Calculated properties

α-Al₂O₃, C incorporated on the O sublattice next to N incorporated on the O sublattice, charge +2, C1 symmetry, local vibrational mode: the 2nd highest of 2 | r²SCAN (remark: may lie within the host's longitudinal optical band) | share of the mode's kinetic energy (on the defect's N) 0.46 | share of the mode's kinetic energy (on the defect's C) 0.18 | share of the mode's kinetic energy (on an O 1.53 Å from the defect's C) 0.09 | share of the mode's kinetic energy (on an Al 1.92 Å from the defect's N) 0.02 | angle of the motion from the c axis (for the defect's N) 58 degrees
c-Si (Fd-3m) containing 1.5×10²¹ Zn atoms per cm³ on lattice sites (3.12 at.%), neutral dopants in a periodic supercell, undoped r2SCAN lattice parameters, without SOC | TASK on r2SCAN geometries (remark: the same calculation in HSE06 missed its lab check) | calculated change in the band gap (undoped host with as many holes in jellium) 0.068 eV | optical effective mass (undoped host with as many holes in jellium) 0.405 m_e | unscreened plasma energy (undoped host with as many holes in jellium) 3.25 eV
β-Ga2O3 in C2/m, F on O's site next to Mg on Ga's site, charge +1, spin 1/2, on the O site with 3 Ga at a mean 1.91 Å and the Ga site with 6 O at a mean 2.00 Å, about C1 symmetry, nucleus: O with 2 Ga at 1.92 to 2.11 Å and 1 Mg at 2.13 Å, with the most spin | r2SCAN on HSE06 geometries | quadrupole coupling eQVzz/h of ¹⁷O -11.0 MHz | net spin on the atom (in its Voronoi cell) 0.735 electrons
Si(001)/SiO₂/HfO₂ stack, O vacancy (charge 0; 1.6 Å into the amorphous SiO2 from the SiO2/HfO2 interface nearest the channel's upper face; nearest its centre are Si at 1.1 Å, Si at 1.3 Å and O at 2.1 Å) in a stack | PBEsol on HSE06 geometries (remark: atoms' shifts narrowly missed their lab check; one small model of the interface) | initial-state Si 2p binding-energy shift caused by the defect (one atom 1.1 Å from the defect's centre) 0.04 eV | initial-state Si 2p binding-energy shift caused by the defect (one atom 1.3 Å from the defect's centre) -0.02 eV | initial-state O 1s binding-energy shift caused by the defect (mean over 2 atoms 2.1 Å from the defect's centre) 0.18 eV | initial-state O 1s binding-energy shift caused by the defect (one atom 2.3 Å from the defect's centre) 0.21 eV | initial-state O 1s binding-energy shift caused by the defect (one atom 2.4 Å from the defect's centre) 0.22 eV | initial-state O 1s binding-energy shift caused by the defect (one atom 2.5 Å from the defect's centre) 1.84 eV
cation-codoped polar orthorhombic Hf₀.₅Zr₀.₅O₂ containing Sc (9.38% of cation sites) and P (9.38% of cation sites), cell and ions relaxed to zero stress, single Hf₁₃Zr₁₃Sc₃P₃O₆₄ SQS cell | r2SCAN+rVV10 | volume per cation site 33.49 Å³ | mean polar displacement of the anions from their fluorite sites 0.215 Å
intermediate minimum on the potential energy surface for the gas-phase ligand exchange PtF₆ + SiH₂I₂ → PtF₅I + SiH₂FI, triplet, whose only reacting bonds are the old Pt-F and the new Si-F | ωB97M-V//ωB97X-D3(BJ) (remark: not checked against measurements; strong spin-orbit coupling is left out) | enthalpy at 298 K relative to the separated reactants -351.8 kJ/mol
rutile GeO2 in P42/mnm, N on O's site, net spin 1 μB at charge 0 and 0 μB at charge -1 | HSE (remark: such values missed their lab check) | emission width at 0 K (hole capture at charge -1) 0.63 eV
ZrB₂ in P6/mmm, Pt incorporated on the B sublattice, chemical-potential range limited by precipitation of the pure elements or by vacancies forming spontaneously, without other compounds as competing phases | PBEsol on r2SCAN geometries (remark: not checked against measurements; may not be converged with the cell's size) | solution energy (Zr-rich, Pt from bulk Pt) 2.15 eV | solution energy (B-rich, Pt from bulk Pt) 3.77 eV
gaseous Hthd, name: 2,2,6,6-tetramethyl-3,5-heptanedione (enol) | G0W0@ωB97X-D3(BJ)//ωB97X-D3(BJ) | binding energy of occupied level 13 (counted from the highest, with levels of like energy grouped) 15.4 eV | binding energy of occupied level 14 (counted from the highest, with levels of like energy grouped) 16.0 eV | binding energy of occupied level 15 (counted from the highest, with levels of like energy grouped) 17.0 eV | binding energy of occupied level 16 (counted from the highest, with levels of like energy grouped) 17.6 eV | binding energy of occupied level 17 (counted from the highest, with levels of like energy grouped) 18.2 eV | binding energy of occupied level 18 (counted from the highest, with levels of like energy grouped) 20.0 eV
Te-doped 2H-MoSe₂ (P63/mmc, 6.25% of Se sites substituted, 2.0×10²¹ cm⁻³), periodically doped bulk layered solid, neutral dopants, cell held at the pristine r2SCAN+rVV10 size and shape, no spin-orbit interaction | LAK on r2SCAN+rVV10 geometries (remark: not checked against measurements) | dopant scattering potential for electrons (rms matrix element times cell volume, between states 1.10 Å⁻¹ apart and 0.03 eV from the band edge) 11 eV Å³
amorphous In-Ga-Zn oxide (In:Ga:Zn = 3:2:1), In atom (bonded to 4 O; to 5 O without the defect; 1.98 Å from the defect) at an O vacancy (charge 0; the missing O was bonded to 3 In; nearest metals In at 1.7 Å, In at 2.0 Å, In at 2.3 Å, Ga at 3.0 Å and Ga at 3.5 Å) | r²SCAN (remark: such values missed their lab check, which had only other elements; a learned potential made the glass; the sign means little, as η is near 1) | quadrupole coupling C_Q of ¹¹⁵In -122 MHz | field-gradient asymmetry η 0.96
monoclinic ZrO2 in P21/c, Y on Zr's site next to interstitial H, charge -1, spin 1/2, about C1 symmetry, nucleus: Zr with 7 O at 2.05 to 2.29 Å, 5.7 Å from the atom with the most spin | r2SCAN on HSE06 geometries (remark: hardly checked against measurements for such a metal; this charge is never the stable one; the orbital term is left out, and may be large; the isotropic part lacks core polarization; in a test radical the isotropic part was over 25% off the all-electron value) | axial ⁹¹Zr hyperfine coupling b (A∥ = a + 2b) 0.44 MHz
gas-phase ion-pair formation e⁻ + InH(NMe2)2 → InH(NMe2)⁻ + NMe2⁺ (rearranged) + e⁻ | CCSD(T)//ωB97X-D3(BJ) (remark: not checked against measurements) | thermochemical threshold energy at 0 K 6.63 eV
gas-phase reaction MoO2(acac)2 + SiH3NHSiH3 → MoO2(N(SiH3)2)(acac) + Hacac, second reactant: a molecular model of an imide bridge; surface modeled: silicon nitride; Hacac: acetylacetone (enol), acac: acetylacetonate | ωB97X-D3(BJ) (ωB97X-V for some structures) | activation entropy at 298 K and 1 bar (from separated reactants, singlet path) -197.4 J/(mol K) | zero-point contribution to the activation enthalpy (from separated reactants, singlet path) -7.0 kJ/mol
reaction SiH3CH3* → SiH2CH3* + H* on Si-terminated PtSi(011) (axes b < a < c) precovered with 3.8 CH2CHCH2 per nm², cell cross-section 1.58 nm^2 | RPBE//rev-vdW-DF2 (remark: not checked against measurements) | reaction energy (each species adsorbed separately) -0.54 eV
Y monomer on Cu(100) | r2SCAN+rVV10 | distance to the nearest Cu atom (at its lowest site) 2.68 Å | height above the clean surface's outermost atom (at its lowest site) 1.98 Å | Bader charge (at its lowest site) 1.38 e | magnitude of its Hirshfeld spin moment (at its lowest site) 0.00 μB